Simulation summary

zinc-blende boron monophosphide [F-43m], Zn substitutional on B, 1 in 27; DFT-PBEsol (remark: doubtful); net spin magnetization integrated over the cell: 0.384 μB; maximum spin magnetic moment on a single atom: 0.036 μB
Ge3Si3N8 [C2], Sb substituting for Ge (site 1 of 2), 1 in 6; DFT-r2SCAN; net spin magnetization integrated over the cell: 0.999 μB; maximum spin magnetic moment on a single atom: 0.191 μB
Al₅InN₆ (aluminum indium nitride) [P2/m], V_Al⁰ defect (site 2 of 3), 24-site supercell; DFT-PBEsol (remark: doubtful: the moment doesn't fit the electron count, so bands are partly filled on this k-mesh); net spin magnetization integrated over the cell: 0.827 μB; maximum spin magnetic moment on a single atom: 0.116 μB
MoCoSi (molybdenum cobalt silicide) [F4̄3m], Ru_Co defect, x_Ru = 25%; DFT-PBEsol; net spin magnetization integrated over the cell: 0.000 μB; maximum spin magnetic moment on a single atom: 0.000 μB
Ba₂SrTi₃O₉ (barium strontium titanium oxide) [Amm2], N_O defect (site 3 of 5), x_N = 11.1%; DFT-PBEsol; net spin magnetization integrated over the cell: 1 μB; maximum spin magnetic moment on a single atom: 0.497 μB
Sr₂NiTeO₆ [I4/m], Ca_Sr defect, substituted fraction x = 1/6; DFT-PBEsol (remark: not the ground state); net spin magnetization integrated over the cell: 6.002 μB; maximum spin magnetic moment on a single atom: 1.538 μB
InGaSeTe [P6̄m2], Hg_In defect, substituted fraction x = 1/8; PBE+D3 (remark: doubtful: a missing or small moment may come from starting with too little spin, or none); net spin magnetization integrated over the cell: 0.000 μB; maximum spin magnetic moment on a single atom: 0.000 μB
CdZn₃O₄ (cadmium zinc oxide) [Cm], V_Cd⁰ defect (site 2 of 2), 32-site supercell; DFT-r2SCAN; net spin magnetization integrated over the cell: 1.97 μB; maximum spin magnetic moment on a single atom: 0.406 μB